trigonal SbTe [P-3m1], antimony-site manganese (Mn_Sb) (site 1 of 3), 1 of 18 replaced
functional: B1WC
remark: doubtful: the moment doesn't fit the electron count, so bands are partly filled on this k-mesh
calculated max. energy gap near E_F: 0.219 eV
calculated electronic gap between occupied and empty levels: 0.000 eV
total magnetic moment per cell: 4.5 μB
maximum local spin moment: 4.371 μB

Mg6Rh2Pd [P-3m1], Ag substituting for Mg (next to 3 Mg, 1 Pd and 3 Rh), 1 in 24
functional: PBEsol
density of states N(E) averaged over approximately E_F ± 0.4 eV: 0.322 states/eV per atom

ScNi2Zn [P4/mmm], neutral Sc vacancy, 32-atom cell
functional: LDA
density of states N(E) averaged over approximately E_F ± 0.4 eV: 0.481 states/eV per atom

rhombohedral ordered AlP0.4Sb0.6 [R3m]
functional: PBEsol
remark: without LO-TO splitting
maximum zone-center phonon frequency (no LO-TO splitting): 431 1/cm

Sc2AlSi2 [P4/mbm], (100) surface, 16.4 Å film
functional: r2SCAN+rVV10
calculated band gap E_g: 0.00 eV

tetragonal Ir-Co compound Ir8Co(110) surface [I4/mmm], 11.4 Å thick film
functional: r2SCAN
density of states N(E) averaged over approximately E_F ± 0.2 eV: 1.077 states/eV per atom

CdSnO2 [P1], neutral Sn vacancy (site 1 of 3), 24-atom cell
functional: PBEsol+D3
remark: doubtful
total magnetic moment per cell: 0.368 μB
maximum local spin moment: 0.077 μB

TiTa2Ge2 [P4/mbm], (100) surface, 6.7 Å film
functional: HSEsol
calculated band gap E_g: 0.00 eV